{"formula": "TiMo2CrN4", "sg": "Cm", "xc": "r²SCAN", "density of states within about 0.4 eV of the Fermi level [states/eV per atom]": 0.364, "spin polarisation near the Fermi level [%]": -3.73, "largest spin moment on one atom [μB]": 2.304}
{"formula": "Hf2V3Rh", "sg": "R-3m", "case": "neutral Rh-on-vanadium antisite, 24-atom supercell", "xc": "r²SCAN+SOC", "density of states within about 0.4 eV of the Fermi level [states/eV per atom]": 0.838}
{"formula": "Ta5Ru6Ni", "sg": "Immm", "xc": "GGA-PBEsol", "density of states within about 0.4 eV of the Fermi level [states/eV per atom]": 0.682}
{"formula": "Ru2Al3", "sg": "I4/mmm", "case": "substitutional As impurity at the Ru site, x_As = 5.56%", "xc": "vdW-DF2", "density of states within about 0.4 eV of the Fermi level [states/eV per atom]": 0.267}
{"formula": "UCo4B", "sg": "P6/mmm", "case": "substitutional Ta impurity at the U site (18-fold site), on 1 of 6 sublattice sites", "xc": "GGA-PBEsol", "remark": "doubtful", "density of states within about 0.4 eV of the Fermi level [states/eV per atom]": 1.177, "spin polarisation near the Fermi level [%]": -27.18, "net spin moment of the cell [μB]": 5.315, "largest spin moment on one atom [μB]": 0.990}
{"formula": "NbVW2", "sg": "F-43m", "xc": "HSE12", "density of states within about 0.4 eV of the Fermi level [states/eV per atom]": 0.672}
{"formula": "Fe2Co2Pd4As3P", "sg": "Fmm2", "xc": "BLYP", "density of states within about 0.4 eV of the Fermi level [states/eV per atom]": 0.838}
{"formula": "WPt12Al3", "sg": "P4/mmm", "case": "substitutional Ni impurity at the Al site (site 1 of 2), on 1 of 6 sublattice sites", "xc": "r²SCAN", "density of states within about 0.4 eV of the Fermi level [states/eV per atom]": 0.621, "spin polarisation near the Fermi level [%]": -13.39, "net spin moment of the cell [μB]": 2.096, "largest spin moment on one atom [μB]": 1.169}
{"formula": "B20 NiSi", "sg": "P213", "case": "Rh substituting for Ni, 1 in 16", "xc": "r²SCAN+rVV10", "density of states within about 0.4 eV of the Fermi level [states/eV per atom]": 0.313}
{"formula": "WNi2", "sg": "P6/mmm", "case": "neutral W vacancy defect, 36-atom supercell", "xc": "GGA-PBEsol", "density of states within about 0.4 eV of the Fermi level [states/eV per atom]": 1.143}
{"formula": "La8As5P", "sg": "I-4", "xc": "rSCAN", "density of states within about 0.4 eV of the Fermi level [states/eV per atom]": 0.842}
{"formula": "4H-barium ruthenate", "case": "substitutional Fe impurity at the Ru site, on 1 of 8 sublattice sites", "xc": "LDA", "density of states within about 0.4 eV of the Fermi level [states/eV per atom]": 0.595, "spin polarisation near the Fermi level [%]": 3.17, "net spin moment of the cell [μB]": 3.474, "largest spin moment on one atom [μB]": 3.438}
{"formula": "TaRu2RhAl2", "sg": "P4mm", "case": "neutral Rh vacancy defect (site 2 of 2), 48-atom supercell", "xc": "BEEF-vdW", "density of states within about 0.4 eV of the Fermi level [states/eV per atom]": 0.615}
{"formula": "Mg4Pt2InAl", "sg": "P-6m2", "case": "substitutional Cd impurity at the In site, on 1 of 4 sublattice sites", "xc": "HSE", "density of states within about 0.4 eV of the Fermi level [states/eV per atom]": 0.282}
{"formula": "YNiAu", "sg": "P21/c", "case": "substitutional In impurity at the Au site, on 1 of 8 sublattice sites", "xc": "LDA", "density of states within about 0.4 eV of the Fermi level [states/eV per atom]": 0.678}
{"formula": "Cu3Au-type VIr3", "case": "substitutional Mg impurity at the vanadium site, x_Mg = 25%", "xc": "r²SCAN", "density of states within about 0.4 eV of the Fermi level [states/eV per atom]": 0.680}
{"formula": "L12 FePd3", "case": "substitutional Na impurity at the Pd site, on 1 of 24 sublattice sites", "xc": "optPBE-vdW", "density of states within about 0.4 eV of the Fermi level [states/eV per atom]": 1.023, "spin polarisation near the Fermi level [%]": -57.85, "net spin moment of the cell [μB]": 32.09, "largest spin moment on one atom [μB]": 3.167}
{"formula": "Al5P4Sb", "sg": "R3m", "case": "substitutional S impurity at the P site (site 1 of 4), on 1 of 12 sublattice sites", "xc": "GGA-PBEsol", "density of states within about 0.4 eV of the Fermi level [states/eV per atom]": 0.145}
{"formula": "Ni2InO4", "sg": "I41/amd", "case": "substitutional Cu impurity at the Ni site, on 1 of 8 sublattice sites", "xc": "GGA-PBEsol", "remark": "doubtful", "density of states within about 0.4 eV of the Fermi level [states/eV per atom]": 0.457, "spin polarisation near the Fermi level [%]": 76.40, "net spin moment of the cell [μB]": 8.985, "largest spin moment on one atom [μB]": 1.171}
{"formula": "Ti2ZrMoC4", "sg": "R3m", "xc": "GGA-PBEsol", "density of states within about 0.4 eV of the Fermi level [states/eV per atom]": 0.293}
{"formula": "Pd5SnAs2", "sg": "Immm", "xc": "r²SCAN", "density of states within about 0.4 eV of the Fermi level [states/eV per atom]": 0.473}
{"formula": "Zr3AlS", "sg": "Cmcm", "case": "neutral Al self-interstitial, 30-atom supercell", "xc": "GGA-PBEsol", "density of states within about 0.4 eV of the Fermi level [states/eV per atom]": 0.656}
{"formula": "MoNiB2", "sg": "Pnma", "xc": "GGA-PBEsol", "density of states within about 0.4 eV of the Fermi level [states/eV per atom]": 0.285}
{"formula": "Ti5Mo3C2N2", "sg": "C2", "xc": "LDA", "density of states within about 0.4 eV of the Fermi level [states/eV per atom]": 0.642}
{"formula": "Au3SbBi2", "sg": "Cmcm", "xc": "AM05", "density of states within about 0.4 eV of the Fermi level [states/eV per atom]": 0.420}
{"formula": "Pt5Ag7", "sg": "Pm", "case": "neutral Pt-on-Ag antisite (site 3 of 7), 36-atom supercell", "xc": "r²SCAN", "density of states within about 0.4 eV of the Fermi level [states/eV per atom]": 0.484}
{"formula": "La3Ru", "sg": "Pnma", "case": "substitutional Os impurity at the Ru site, on 1 of 8 sublattice sites", "xc": "r²SCAN+rVV10", "density of states within about 0.4 eV of the Fermi level [states/eV per atom]": 1.057}
{"formula": "Y3NiAl3", "sg": "P-1", "case": "substitutional Cu impurity at the Ni site, on 1 of 4 sublattice sites", "xc": "GGA-PBEsol", "density of states within about 0.4 eV of the Fermi level [states/eV per atom]": 0.861}
{"formula": "L10 VIr", "sg": "P4/mmm", "case": "Fe substituting for Ir, 1 in 16", "xc": "HSE", "remark": "doubtful: the cells may differ in a second way, such as a distortion that only some of them made, so their differences needn't come from the stated change", "density of states within about 0.4 eV of the Fermi level [states/eV per atom]": 0.534}
{"formula": "Mn2SiGe3", "sg": "Amm2", "xc": "GGA-PBEsol", "remark": "not the ground state", "density of states within about 0.4 eV of the Fermi level [states/eV per atom]": 0.424, "spin polarisation near the Fermi level [%]": 55.77, "largest spin moment on one atom [μB]": 1.129, "magnetocrystalline anisotropy (positive for an easy axis) [meV/atom]": 0.014, "magnetocrystalline anisotropy per volume (positive for an easy axis) [MJ/m³]": 0.179, "orbital moment of the most magnetic element [μB]": 0.007}
{"formula": "TiSn3NbS10", "sg": "P3m1", "xc": "SOGGA", "density of states within about 0.4 eV of the Fermi level [states/eV per atom]": 0.232}
{"formula": "Mg4PdAg2Sn", "sg": "R-3m", "case": "neutral Mg vacancy (14-fold site), 32-atom cell", "xc": "GGA-PBEsol", "remark": "doubtful: the cell isn't fully relaxed", "density of states within about 0.4 eV of the Fermi level [states/eV per atom]": 0.305}